First-principles data

Q: What does r²SCAN give for ScMgPt₄Ga₂ (P4/mmm)?
A: The volume per atom is 15.6 Å3/atom.